{"compound": "AuInS2", "space_group": "R-3m", "method": "r2SCAN", "energy above the convex hull [meV per atom]": 0.0, "energy of cohesion [eV/atom]": 3.47, "ρ [g/cm^3]": 6.55, "formation energy with SOC [eV/atom]": -0.522}